Simulation summary

S_{Cd} in cadmium zinc sulfide Cd2ZnS3 [Imm2, #44] was studied in r2SCAN with HSE06 band edges, where its PL FWHM (300 K, electron capture, initial charge +1) equals 0.37 eV.
Zr vacancy in Hf7ZrO16 [P1] was studied in r2SCAN with HSE06 band edges, where its number of unpaired electrons (q = +3) equals 1, its number of unpaired electrons (q = +1) equals 1, its number of unpaired electrons (q = 0) equals 0.00, its number of unpaired electrons (q = -1) equals 1, its number of unpaired electrons (q = -3) equals 1 and its number of unpaired electrons (q = -4) equals 0.00.